DFT results

DFT-r2SCAN predicts that the (100) surface of MnNi [P21/m] has a work function Φ of 4.05 eV.

DFT-r2SCAN predicts that the tetragonal Mo$_{4}$NiGe$_{3}$ (321) surface [I4/mcm] (no spin) has a work function Φ of 4.64 eV.

r2SCAN+rVV10 predicts that the (0001) surface of Zr3C2 [P-3m1] has a work function Φ of 4.59 eV.

DFT-r2SCAN gives the orthorhombic Ac$_{3}$BC$_{2}$N (130) surface [Cmcm] a work function Φ of 2.45 eV.

DFT-r2SCAN predicts that the tetragonal TaMo$_{2}$SnN (001) surface [P4/nmm] has a work function Φ of 4.95 eV.

DFT-r2SCAN gives the monoclinic Sr$_{5}$Pt$_{2}$Zn$_{5}$ (20$\bar{3}$) surface [C2/m] a work function Φ of 2.83 eV.

DFT-r2SCAN predicts that the (102) surface of Ba2ScGaSnO3 [P4/nmm] has a work function Φ of 2.21 eV.

r2SCAN+rVV10 gives the orthorhombic Hf$_{3}$Ge$_{2}$As$_{4}$ (101) surface [Pnma] a work function Φ of 4.33 eV.

DFT-r2SCAN gives the (111) surface of Pd6GaSb [P4/mmm] a work function Φ of 4.58 eV.

DFT-r2SCAN predicts that the hexagonal dimolybdenum nitride (10$\bar{1}$1) surface [P6$_{3}$/mmc] has a work function Φ of 4.45 eV. Experiment gives Mo2N (phase not stated) a work function of 5.33 eV.

DFT-r2SCAN predicts that the trigonal Ta$_{4}$C$_{3}$As$_{2}$ (0001) surface [P$\bar{3}$m1] has a work function Φ of 5.10 eV.

DFT-r2SCAN predicts that the hexagonal Ti$_{3}$Ga$_{2}$N$_{2}$ (10$\bar{1}$2) surface [P6$_{3}$/mmc] has a work function Φ of 3.66 eV.

DFT-r2SCAN gives the orthorhombic Zr$_{6}$ON$_{2}$ (120) surface [Pnnm] a work function Φ of 3.75 eV.

DFT-PBEsol gives the monoclinic Th$_{2}$Ta$_{2}$C$_{3}$ (31$\bar{1}$) surface [C2/m] a work function Φ of 3.02 eV.

DFT-r2SCAN predicts that the hexagonal ZrMnGe (20$\bar{2}$1) surface [P$\bar{6}$2m] has a work function Φ of 3.96 eV.

DFT-r2SCAN predicts that the tetragonal Pt$_{2}$As (001) surface [I4/mmm] has a work function Φ of 5.10 eV.

DFT-r2SCAN predicts that the tetragonal FeCo$_{2}$Ga$_{4}$ (112) surface [I4/mmm] has a work function Φ of 4.48 eV.

DFT-r2SCAN gives the hexagonal Zr$_{3}$V$_{2}$Si$_{3}$C (21$\bar{3}$0) surface [P6$_{3}$/mcm] a work function Φ of 4.55 eV.

DFT-r2SCAN gives the tetragonal LaScGe (001) surface [P4/nmm] a work function Φ of 2.47 eV.

DFT-r2SCAN predicts that the tetragonal ScTiGa$_{4}$ (116) surface [I$\bar{4}$m2] has a work function Φ of 4.20 eV.

DFT-r2SCAN predicts that the tetragonal Ni$_{4}$Si (310) surface [I4/m] (no spin) has a work function Φ of 4.89 eV.

DFT-r2SCAN gives the monoclinic AgNi$_{2}$O$_{4}$ (111) surface [P2/m] a work function Φ of 5.72 eV.

DFT-r2SCAN predicts that the tetragonal Pd$_{4}$Al (001) surface [I4/m] has a work function Φ of 4.71 eV.

DFT-r2SCAN gives the (010) surface of Ta2C [Cmce] a work function Φ of 4.41 eV.